Q: What does mBEEF give for a neutral At vacancy in MnAt2 in C2/m (36-atom cell) (remark: doubtful)?
A: The total magnetic moment per cell is 0.188 μB and the maximum local spin moment is 4.491 μB.

Q: What does r2SCAN+D3(BJ) give for a neutral As vacancy (next to 4 Al) in InAl3As3Sb in Pm (32-atom cell)?
A: The total magnetic moment per cell is 0.999 μB and the maximum local spin moment is 0.134 μB.

Q: What does DFT-HSE06 give for the neutral point defect Co<sub>Al</sub> in Al<sub>3</sub>CoCuHf<sub>3</sub>Rh in P-6, hexagonal (periodic cell with 27 atoms) (remark: doubtful: the cells may be in different spin or electronic states, so their differences needn't come from the stated change)?
A: The total magnetic moment per cell is 3.137 μB.

Q: What does vdW-DF-C09 give for the point defect Sr<sub>Mg</sub> in MgO<sub>2</sub>V in C2/m, monoclinic (on 1 of 8 sublattice sites)?
A: The total magnetic moment per cell is 0.000 μB and the maximum local spin moment is 2.256 μB.

Q: What does PBEsol+D3(BJ) give for the point defect Ca<sub>Na</sub> in CsHNaP in P3m1, trigonal (on 1 of 9 sublattice sites)?
A: The total magnetic moment per cell is 0.926 μB and the maximum local spin moment is 0.265 μB.

Task: estimate the r2SCAN+rVV10 result for Bi2Fe4SO8 in Pm (far pair) (remark: not the ground state).
Answer: total magnetic moment per cell 40 μB and maximum local spin moment 4.013 μB

Q: What does DFT-PBEsol give for the point defect P<sub>O</sub> (next to 2 Ge and 1 Si) in GeO<sub>4</sub>Si in Cmmm, orthorhombic (on 1 of 32 sublattice sites)?
A: The total magnetic moment per cell is 1 μB and the maximum local spin moment is 0.398 μB.

Task: estimate the r2SCAN+D3(BJ) result for V substituting for Cu in CuSiO3 in Pmma (25% V) (remark: not the ground state; doubtful).
Answer: total magnetic moment per cell 4 μB and maximum local spin moment 1.619 μB

Q: What does DFT-PBEsol give for a neutral Cu-on-Se antisite (site 1 of 3) in Ba2ThCu2Se5 in C2/m (30-atom cell) (remark: doubtful)?
A: The total magnetic moment per cell is 0.493 μB and the maximum local spin moment is 0.049 μB.

Q: What does r2SCAN+rVV10 give for the neutral point defect v<sub>Bi</sub> (site 2 of 4) in Bi<sub>4</sub>Sb<sub>2</sub>SeTe<sub>8</sub> in P3m1, trigonal (periodic cell with 45 atoms) (remark: doubtful: the moment doesn't fit the electron count, so bands are partly filled on this k-mesh)?
A: The total magnetic moment per cell is 1.193 μB and the maximum local spin moment is 0.155 μB.

Q: What does vdW-DF give for the point defect As<sub>O</sub> (site 1 of 4) in post-titanite CaGe<sub>2</sub>O<sub>5</sub> (on 1 of 20 sublattice sites)?
A: The total magnetic moment per cell is 1 μB and the maximum local spin moment is 0.580 μB.

Q: What does r2SCAN+rVV10 give for the neutral point defect H<sub>i</sub> in At<sub>2</sub>Cl<sub>2</sub>Cs<sub>2</sub>Pb in I4/mmm, tetragonal (periodic cell with 35 atoms)?
A: The total magnetic moment per cell is 1 μB and the maximum local spin moment is 0.789 μB.

Task: estimate the LDA+U result for the point defect N<sub>O</sub> in Cu<sub>2</sub>O<sub>2</sub>Sr in I4<sub>1</sub>/amd, tetragonal (x_N = 25%).
Answer: total magnetic moment per cell 0.915 μB and maximum local spin moment 0.352 μB

Q: What does PBEsol+SOC give for a neutral Cr-on-Pd antisite in a sheet of CrPd2O6 (27-atom cell)?
A: The total magnetic moment per cell is 7.998 μB, the maximum local spin moment is 2.036 μB and the maximum on-site orbital magnetic moment (absolute value) is 0.076 μB.

Task: estimate the DFT (LDA) result for the point defect Co<sub>In</sub> in beta-indium(II) selenide (on 1 of 16 sublattice sites).
Answer: total magnetic moment per cell 2 μB and maximum local spin moment 1.755 μB

Task: estimate the mBEEF result for the point defect Lu<sub>Zr</sub> in AgF<sub>11</sub>FeZr<sub>2</sub> in C2/m, monoclinic (on 1 of 4 sublattice sites).
Answer: total magnetic moment per cell 9 μB and maximum local spin moment 4.089 μB

Q: What does DFT-PBEsol give for the neutral point defect v<sub>Ir</sub> in CuH<sub>6</sub>IrK<sub>2</sub> in P-3m1, trigonal (periodic cell with 60 atoms)?
A: The total magnetic moment per cell is 1 μB and the maximum local spin moment is 0.146 μB.

Task: estimate the DFT-PBEsol result for the point defect Ga<sub>Zr</sub> in scheelite-type zirconium orthogermanate (on 1 of 8 sublattice sites) (remark: doubtful: the moment doesn't fit the electron count, so bands are partly filled on this k-mesh).
Answer: total magnetic moment per cell 0.552 μB and maximum local spin moment 0.023 μB

Q: What does vdW-DF-cx give for the neutral point defect v<sub>La</sub> in F<sub>5</sub>LaZn in C2/c, monoclinic (periodic cell with 28 atoms)?
A: The total magnetic moment per cell is 3 μB and the maximum local spin moment is 0.367 μB.

Task: estimate the r2SCAN-L result for Ce substituting for Ta (site 1 of 2) in BiTaO4 in P-1 (1 in 4).
Answer: total magnetic moment per cell 0.985 μB and maximum local spin moment 0.160 μB

Task: estimate the MS-PBEl result for the point defect Cu<sub>Ni</sub> in K2NiF4-type F<sub>4</sub>NiRb<sub>2</sub> (on 1 of 4 sublattice sites).
Answer: total magnetic moment per cell 1 μB and maximum local spin moment 1.709 μB

Task: estimate the DFT-r2SCAN result for the neutral point defect v<sub>Nb</sub> in BiNbO<sub>4</sub> (bismuth orthoniobate) in I4<sub>1</sub>/a, tetragonal (periodic cell with 24 atoms).
Answer: total magnetic moment per cell 1 μB and maximum local spin moment 0.106 μB

Task: estimate the rev-vdW-DF2 result for the point defect N<sub>O</sub> (next to 1 Cd, 2 Mg and 1 Sn) in CdMg<sub>3</sub>O<sub>8</sub>Sn<sub>2</sub> in Imm2, orthorhombic (on 1 of 16 sublattice sites).
Answer: total magnetic moment per cell 1 μB and maximum local spin moment 0.535 μB

Task: estimate the DFT (LDA) result for the point defect Cd<sub>Bi</sub> in Bi<sub>4</sub>Si<sub>3</sub>O<sub>12</sub> (bismuth orthosilicate) in I-43d, cubic (on 1 of 8 sublattice sites) (remark: doubtful: the moment doesn't fit the electron count, so bands are partly filled on this k-mesh).
Answer: total magnetic moment per cell 0.600 μB and maximum local spin moment 0.033 μB

Q: What does DFT-PBEsol give for the neutral point defect Cu<sub>i</sub> in Sr<sub>2</sub>NH (strontium nitride hydride) in R-3m, rhombohedral (periodic cell with 28 atoms)?
A: The total magnetic moment per cell is 1 μB and the maximum local spin moment is 0.124 μB.

Q: What does DFT-PBEsol give for the neutral point defect Al<sub>As</sub> (site 7 of 7) in Al<sub>2</sub>As<sub>7</sub>GaIn<sub>4</sub> in P1, triclinic (periodic cell with 28 atoms) (remark: doubtful)?
A: The total magnetic moment per cell is 0.288 μB and the maximum local spin moment is 0.038 μB.

Q: What does TASK give for In substituting for Sn (site 1 of 3) in ZrSn3S8 in P3m1 (1 in 9)?
A: The total magnetic moment per cell is 1 μB and the maximum local spin moment is 0.105 μB.

Q: What does DFT-PBEsol give for the point defect Ir<sub>Co</sub> in Co<sub>2</sub>Rb<sub>2</sub>RhS<sub>4</sub> in Fmmm, orthorhombic (on 1 of 8 sublattice sites)?
A: The total magnetic moment per cell is 10 μB and the maximum local spin moment is 1.071 μB.

Task: estimate the r2SCAN+rVV10 result for the point defect F<sub>O</sub> in As<sub>2</sub>Ba<sub>2</sub>Mn<sub>2</sub>O in C2/m, monoclinic (on 1 of 4 sublattice sites) (remark: doubtful).
Answer: total magnetic moment per cell 0.001 μB and maximum local spin moment 3.998 μB

Q: What does SOGGA11 give for the neutral point defect Cu<sub>S</sub> (next to 3 Cr and 1 Cu) in A-site-ordered spinel Cr<sub>4</sub>CuGaS<sub>8</sub> (periodic cell with 28 atoms) (remark: not the ground state; doubtful: the moment doesn't fit the electron count, so bands are partly filled on this k-mesh)?
A: The total magnetic moment per cell is 23.45 μB and the maximum local spin moment is 2.793 μB.

Task: estimate the PBEsol+D3(BJ) result for the point defect Mg<sub>Al</sub> (site 2 of 4) in Al<sub>4</sub>AsGa<sub>2</sub>Sb<sub>5</sub> in P3m1, trigonal (on 1 of 16 sublattice sites) (remark: doubtful).
Answer: total magnetic moment per cell 0.377 μB and maximum local spin moment 0.031 μB

Q: What does DFT-r2SCAN give for the point defect H<sub>O</sub> (site 3 of 4) in BaTeO<sub>4</sub> (barium tellurate) in P2<sub>1</sub>/c, monoclinic (on 1 of 32 sublattice sites)?
A: The total magnetic moment per cell is 1 μB and the maximum local spin moment is 0.185 μB.